According to rev-vdW-DF2, monoclinic Ti2WS4Se2 in Cm, #8 has a V/N of 19 A^3/atom.